SmYO2Br2 (space group Imma), +1% biaxial strain in the (001) plane, other dimensions held by r2SCAN+D3(BJ) (remark: doubtful) → E(ε) − E(0) 2.003 meV atom⁻¹
Hg3ZnS2Te2 (space group Pmm2), +2.4% biaxial strain in the (001) plane, other dimensions held by r2SCAN → E(ε) − E(0) 10.70 meV atom⁻¹, average in-plane stress (σxx + σyy)/2 (tensile > 0) 2.356 GPa
FeNbF6 (space group Fm-3m), -1% biaxial strain in the (001) plane by PET-OMat-S (machine-learned potential) → E(ε) − E(0) 2.027 meV atom⁻¹, average in-plane stress (σxx + σyy)/2 (tensile > 0) -1.964 GPa
monoclinic ordered Mg0.5Cd0.5S0.25Te0.75 (space group Cm), -3.6% biaxial strain in the (001) plane, other dimensions held by PBEsol → E(ε) − E(0) 25.41 meV atom⁻¹, average in-plane stress (σxx + σyy)/2 (tensile > 0) -3.928 GPa